Computed values

Calculations on a Zn atom (bonded to 4 O and 1 H; to 4 O without the defect; 1.69 Å from the defect) at interstitial H (charge -1; as H on metal; nearest metals Zn at 1.7 Å, Zn at 1.7 Å, Zn at 2.6 Å, Zn at 2.7 Å and Zn at 3.0 Å) in amorphous In-Ga-Zn oxide (In:Ga:Zn = 2:1:3) with r2SCAN meta-GGA (remark: not checked against measurements; a learned potential made the glass; usually not the lowest form at this charge; includes a lasting rearrangement of the glass; without the cell's charged background, about 0.2 eV higher per unit of positive charge; with the core hole its sign may differ) yield an initial-state Zn 1s core-level binding energy shift relative to the Zn average in the defect-free film of 0.47 eV and a change in the atom's initial-state Zn 1s binding energy on introducing the defect of 0.04 eV.
Calculations on a Zn atom (neighbours O at 1.89, 1.98 and 1.99 Å; nearest metal Zn at 2.72 Å; 2.09 Å from the defect) at an O vacancy (charge +2; the missing O was bonded to 1 Ga and 3 Zn; nearest metals Zn at 2.1 Å, Ga at 2.3 Å, Zn at 2.5 Å, Zn at 2.7 Å and Zn at 2.9 Å) in amorphous GaZnO_x (Ga/Zn = 1/2) with r2SCAN meta-GGA (remark: not checked against measurements; a learned potential made the glass; includes a lasting rearrangement of the glass; without the cell's charged background, about 0.2 eV higher per unit of positive charge; with the core hole its sign may differ) yield an initial-state Zn 1s core-level binding energy shift relative to the Zn average in the defect-free film of 0.95 eV and a change in the atom's initial-state Zn 1s binding energy on introducing the defect of 0.92 eV.
With r2SCAN meta-GGA, we obtain for a Zn atom (bonded to 4 O; 2.97 Å from the defect) at interstitial H (charge -1; as H on metal; nearest metals Zn at 1.7 Å, In at 1.9 Å, Zn at 2.7 Å, Zn at 2.8 Å and Zn at 3.0 Å) in amorphous In-Zn oxide (In:Zn = 1:5) (remark: not checked against measurements; a learned potential made the glass; usually not the lowest form at this charge; includes a lasting rearrangement of the glass; without the cell's charged background, about 0.2 eV higher per unit of positive charge; with the core hole its sign may differ) an initial-state Zn 1s core-level binding energy shift relative to the Zn average in the defect-free film of -0.21 eV and a change in the atom's initial-state Zn 1s binding energy on introducing the defect of -0.05 eV.
Calculations on a Zn atom (bonded to 4 O; 2.64 Å from the defect) at an O vacancy holding one H (charge -1; as H on metal; the missing O was bonded to 2 In and 1 Zn; nearest metals Zn at 1.9 Å, In at 2.1 Å, In at 2.2 Å, Zn at 2.6 Å and Zn at 2.9 Å) in amorphous In-Zn oxide (In:Zn = 1:3) with r2SCAN meta-GGA (remark: not checked against measurements; a learned potential made the glass; it may ionize in a larger cell; metals trap two of the electrons, and in HSE06 such forms are almost never as stable as charge +1; without the cell's charged background, about 0.2 eV higher per unit of positive charge; with the core hole its sign may differ) yield an initial-state Zn 1s core-level binding energy shift relative to the Zn average in the defect-free film of 0.05 eV and a change in the atom's initial-state Zn 1s binding energy on introducing the defect of 0.37 eV.
Calculations on a Zn atom (bonded to 4 O; 3.84 Å from the defect) at interstitial H (charge +1; as a hydroxyl; nearest metals Zn at 2.4 Å, Zn at 2.4 Å, Zn at 2.5 Å, Zn at 2.7 Å and In at 2.7 Å) in amorphous indium gallium zinc oxide with an atomic ratio of In:Ga:Zn = 1:1:4 with r2SCAN meta-GGA (remark: not checked against measurements; a learned potential made the glass; without the cell's charged background, about 0.2 eV higher per unit of positive charge; with the core hole its sign may differ) yield an initial-state Zn 1s core-level binding energy shift relative to the Zn average in the defect-free film of 0.12 eV and a change in the atom's initial-state Zn 1s binding energy on introducing the defect of 0.20 eV.
With r2SCAN meta-GGA, we obtain for a Zn atom (bonded to 4 O; 3.32 Å from the defect) at an O vacancy holding one H (charge +1; as H on metal; the missing O was bonded to 2 Ga and 1 Zn; nearest metals Ga at 1.9 Å, Ga at 2.0 Å, Zn at 2.6 Å, Zn at 3.0 Å and Zn at 3.4 Å) in amorphous GaZnO_x (Ga/Zn = 1/5) (remark: not checked against measurements; a learned potential made the glass; without the cell's charged background, about 0.2 eV higher per unit of positive charge; with the core hole its sign may differ) an initial-state Zn 1s core-level binding energy shift relative to the Zn average in the defect-free film of 0.27 eV and a change in the atom's initial-state Zn 1s binding energy on introducing the defect of 0.12 eV.
Calculations on a Zn atom (bonded to 5 O; 3.60 Å from the defect) at interstitial H (charge +1; as a hydroxyl; nearest metals Zn at 2.5 Å, Zn at 2.5 Å, Zn at 2.7 Å, Zn at 2.7 Å and In at 2.8 Å) in amorphous InZnO_x (In/Zn = 1/2) with r2SCAN meta-GGA (remark: not checked against measurements; a learned potential made the glass; without the cell's charged background, about 0.2 eV higher per unit of positive charge; with the core hole its sign may differ) yield an initial-state Zn 1s core-level binding energy shift relative to the Zn average in the defect-free film of -0.55 eV and a change in the atom's initial-state Zn 1s binding energy on introducing the defect of -0.02 eV.
With r2SCAN meta-GGA, we obtain for a Zn atom (bonded to 4 O; 3.99 Å from the defect) at an O vacancy (charge 0; the missing O was bonded to 2 Ga and 1 Zn; nearest metals Ga at 1.5 Å, Ga at 1.7 Å, Zn at 2.5 Å, Ga at 3.5 Å and Ga at 3.8 Å) in amorphous GaZnO_x (Ga/Zn = 1/1) (remark: not checked against measurements; a learned potential made the glass; with the core hole its sign may differ) an initial-state Zn 1s core-level binding energy shift relative to the Zn average in the defect-free film of 0.10 eV and a change in the atom's initial-state Zn 1s binding energy on introducing the defect of 0.12 eV.